First-principles data

* a-InGaZnO4 at a low density of 5.53 g/cm³, O atom (bonded to 3 Ga; 2.58 Å from the defect) at interstitial H (charge -1; as H on metal; nearest metals Ga at 1.7 Å, Ga at 2.0 Å, Zn at 2.9 Å, Ga at 2.9 Å and Ga at 3.4 Å): HSE06 on r2SCAN geometries (remark: such values missed their lab check; a learned potential made the glass; usually not the lowest form at this charge; includes a lasting rearrangement of the glass) ¹⁷O NMR quadrupolar coupling parameter C_Q 5.28 MHz